First-principles data

| formula | symmetry | system | method | remark | result |
|---|---|---|---|---|---|
| Sc3Pt2 | - | (10-10) film, about 12 Å thick | DFT-r2SCAN | - | mean density of states in a window of roughly ±0.2 eV centred on EF 0.727 states/eV per atom |
| Pd-Au-Ag compound Pd₂Au₅Ag₂ | - | (001) thin film, about 8 Å thick (on the ordered crystal's own axes), with Hg for the outermost Au | rev-vdW-DF2 | - | mean density of states in a window of roughly ±0.2 eV centred on EF 0.309 states/eV per atom |
| Y-Pt-Sn compound YPt₂Sn | No. 194 | (101̄0)-oriented surface, 3.9 Å film | SOGGA | - | mean density of states in a window of roughly ±0.2 eV centred on EF 0.741 states/eV per atom |
| scandium monotelluride (ScTe) | No. 129 | (1 1 0)-oriented surface, 14.1 Å film | DFT-r2SCAN | - | mean density of states in a window of roughly ±0.2 eV centred on EF 0.576 states/eV per atom |
| Ti-Fe-Ir compound Ti₃FeIr₂ | No. 123 | - | r2SCAN+rVV10 | - | mean density of states in a window of roughly ±0.2 eV centred on EF 0.649 states/eV per atom |
| Ru-Rh-Al compound Ru₃RhAl₄ | No. 139 | (1 0 0)-oriented surface, 10.5 Å film | r2SCAN+D3(BJ) | doubtful | mean density of states in a window of roughly ±0.2 eV centred on EF 0.651 states/eV per atom |
| Co-Ni-Al compound Co₂NiAl | No. 119 | (1 0 0)-oriented surface, 9.1 Å film | DFT-HSE06 | - | mean density of states in a window of roughly ±0.2 eV centred on EF 0.300 states/eV per atom; spin polarisation near the Fermi level 20.73 %; largest on-site spin moment 1.829 μ_B |
| vanadium molybdenum chromium nitride VMo₂CrN₄ | No. 187 | (112̄0)-oriented surface, 5.5 Å film | DFT-r2SCAN | - | mean density of states in a window of roughly ±0.2 eV centred on EF 0.593 states/eV per atom |
| Ni₃Ti₃Ge₂Si | No. 189 | (101̄0)-oriented surface, 10.7 Å film | DFT-PBEsol | - | mean density of states in a window of roughly ±0.2 eV centred on EF 0.879 states/eV per atom |
| HgSn3SbAs | P21/m | (010) surface, 4.1 Å film | DFT-r2SCAN | doubtful | mean density of states in a window of roughly ±0.2 eV centred on EF 0.253 states/eV per atom |
| La-Pd-In compound LaPd₄In₂ | No. 139 | - | OFR2 | - | mean density of states in a window of roughly ±0.2 eV centred on EF 0.465 states/eV per atom |
| Mg-Sc-Zn compound Mg₄ScZn₅ | No. 123 | (1 1 0)-oriented surface, 9.2 Å film | HISS | - | mean density of states in a window of roughly ±0.2 eV centred on EF 0.323 states/eV per atom |